Calculated properties

Formula & Symmetry & System & Method & Remark & Result & lab value \\
\hline
SrMgPdAg & R3m & (11-20) surface, 9.2 Å film & HISS+SOC & doubtful & density of states within about 0.2 eV of the Fermi level 0.409 states/eV per atom & - \\
(100) Zn₃S₂Te surface & No. 44 & 9.9 Å film & r²SCAN & - & surface energy 0.38 J/m² & - \\
(001) Ni₇Nb₂ surface & No. 12 & 11.7 Å film & r2SCAN+rVV10 & - & surface energy 2.91 J/m² & - \\
(101) In₃Sr₂Ba surface & No. 123 & 7.7 Å film & DFT-LDA & - & work function 3.14 eV & - \\
TiMo3C2N2 & P3m1 & neutral Ti-on-Mo antisite (site 1 of 3), 32-atom cell, from the pure elements & r²SCAN & - & formation energy -1.10 eV & - \\
(112̄0) Rh₃Cr surface & No. 187 & 8.0 Å film & r2SCAN+rVV10 & - & work function 4.53 eV & - \\
chalcopyrite AlGaAs₂ & No. 122 & neutral Ga on the As site (Ga_As), 40-atom cell & HSE & - & computed widest gap near the Fermi level 0.744 eV; net spin moment of the cell 2 μB; largest spin moment on one atom 0.298 μB & - \\
TaS₂H & No. 160 & P replacing S (P_S) (site 1 of 2), 1 in 14 & rev-vdW-DF2 & - & substitution energy 2.42 eV & - \\
PdPtGe & P63mc & (10-10) surface, 3.5 Å film & PBEsol+DMFT & - & largest lasting moment of a d shell in the paramagnet 0.021 μB; largest instantaneous moment of a d shell 0.743 μB; mass enhancement of the quasiparticles 1.021 & - \\
Ir4Co5 & I4/mmm & (110) surface, 11.0 Å film & GGA-PBEsol & - & work function 5.19 eV & - \\
titanium monosulfide (TiS) & No. 194 & Cu replacing Ti (Cu_Ti), 1 in 18 & r²SCAN & - & lattice constant a 3.304 Å; lattice constant c 6.326 Å; mean distance from the doped site to its 6 nearest neighbours 2.496 Å; change in volume per atom 0.867 % & - \\
SrNi2As2O8 & R-3 & neutral Ni vacancy, 52-atom cell & HSE & - & computed widest gap near the Fermi level 3.496 eV; computed gap between filled and empty levels 0.147 eV; net spin moment of the cell 12 μB; largest spin moment on one atom 1.731 μB & - \\
Ni4Si & I4/m & (110) surface, 7.7 Å film & mBEEF & doubtful: it includes the strain energy of another functional's geometry & surface energy 2.45 J/m² & - \\
InSc₅N₆ & No. 10 & Sn replacing Sc (Sn_Sc) (site 3 of 3), 1 in 10 & r²SCAN & - & lattice constant a 5.568 Å; lattice constant b 3.215 Å; lattice constant c 7.852 Å; mean distance from the doped site to its 6 nearest neighbours 2.242 Å; change in volume per atom 0.324 % & - \\
Zr4CoPd & P4/mcc & (110) surface, 9.1 Å film & PET-OMat-S (machine-learned potential) & - & surface energy 1.35 J/m² & - \\
Ga2TeS & C2/m & sheet, 2 layers & PBEsol+D3(BJ) & - & ionization potential 5.26 eV & - \\
Cu₄BaSe₃ & No. 63 & - & r²SCAN & - & lattice constant a 4.098 Å; lattice constant b 15.12 Å; lattice constant c 10.34 Å & - \\
(101̄1) Bi₂ZnO₆ surface & No. 162 & 9.7 Å film & optPBE-vdW & - & electron affinity 7.20 eV & - \\
PbLa₃C & No. 221 & neutral Pb vacancy (V_Pb), 40-atom cell, from the pure elements & r²SCAN & - & formation energy 4.20 eV & - \\
In2BPAs2 & Imm2 & - & HSE & doubtful: it includes the strain energy of another functional's geometry & formation energy 0.03 eV per atom & - \\
TiTaPtAl3 & Amm2 & Ir substituting for Pt, 1 in 6 & r2SCAN+rVV10 & - & density of states within about 0.4 eV of the Fermi level 0.474 states/eV per atom & - \\
Pt3Cu2Al3 & P4mm & Cd substituting for Cu (next to 8 Al and 4 Pt), 1 in 8 & r²SCAN & - & lattice constant a 3.964 Å; lattice constant c 7.446 Å; mean distance from the doped site to its 12 nearest neighbours 2.841 Å; change in volume per atom 2.411 % & - \\
Pd₄PtRh & No. 12 & - & GGA-PBEsol & without LO-TO splitting & highest zone-center phonon frequency 226 cm⁻¹ & - \\
Rh₂Sr₂GeSi & No. 99 & - & r²SCAN & - & density of states within about 0.4 eV of the Fermi level 0.486 states/eV per atom & - \\
Mg2Zn6SeSTe6 & Cm & - & r²SCAN & - & volume 27.6 Å³ per atom & - \\
(110) CuIrHfSc surface & No. 216 & 4.5 Å film & GGA-PBEsol & - & surface energy 1.58 J/m² & - \\
(110) polar orthorhombic zirconia surface & - & 7.3 Å film & DFT-LDA & - & ionization potential 6.20 eV & - \\
tin monoxide (SnO) & No. 19 & (010) surface plane, 5.4 Å film & EV93 & - & electron affinity 2.56 eV & SnO (P4/nmm): electron affinity = 3.8 eV (printed film about 4 nm thick, UPS) \\
Bi₄Sc₅Se & - & (001) slab, about 15 Å thick (on the ordered crystal's own axes), with As for the outermost Bi & DFT-LDA & - & density of states within about 0.2 eV of the Fermi level 0.326 states/eV per atom & - \\
strontium hydride fluoride (SrHF) & No. 129 & (101) surface plane, 13.3 Å film & r²SCAN & - & surface energy 0.39 J/m² & - \\
epsilon-FeSi & P213 & Ir substituting for Fe, 1 in 16 & r²SCAN & doubtful: the moment doesn't fit the electron count, so bands are partly filled on this k-mesh & net spin moment of the cell 15.31 μB; largest spin moment on one atom 1.703 μB & - \\
Nb2FePd & P4/mmm & (110) surface, 4.0 Å film & GGA-PBEsol & - & surface energy 2.39 J/m² & - \\